{"formula": "zeta-niobium(V) oxide", "case": "point defect K_Nb", "xc": "DD-RSH-CAM", "nearest-neighbour K–O distance, charge state -4 [Å]": 2.34, "K off-site displacement, q = -4 [Å]": 0.38}
{"formula": "ordered inverse spinel zinc orthostannate", "sg": "P4122, tetragonal", "case": "point defect K_Sn", "xc": "HSE06", "remark": "this charge state isn't settled", "nearest-neighbour K–O distance, charge state +3 [Å]": 2.41, "K off-site displacement, q = +3 [Å]": 2.05, "nearest-neighbour K–O distance, charge state +2 [Å]": 2.49, "K off-site displacement, q = +2 [Å]": 1.83, "nearest-neighbour K–O distance, charge state +1 [Å]": 2.45, "K off-site displacement, q = +1 [Å]": 1.71}
{"formula": "HfZrO4", "sg": "P21", "case": "K on Hf's site, an ordered alloy", "xc": "HSE06", "nearest-neighbour K–O distance, charge state +2 [Å]": 2.44, "K off-site displacement, q = +2 [Å]": 0.41, "nearest-neighbour K–O distance, charge state +1 [Å]": 2.39, "K off-site displacement, q = +1 [Å]": 0.43, "nearest-neighbour K–O distance, charge state -1 [Å]": 2.39, "K off-site displacement, q = -1 [Å]": 0.39}